formula  space group  system  method  result
Y2Co2In  Cmmm  -  r²SCAN  V/N 21.1 Å^3/atom
siliceous ferrierite (silica)  Immm, #71  neutral Si monovacancy (V_Si), Si-rich conditions  r²SCAN  defect formation enthalpy ΔH_f 14.97 eV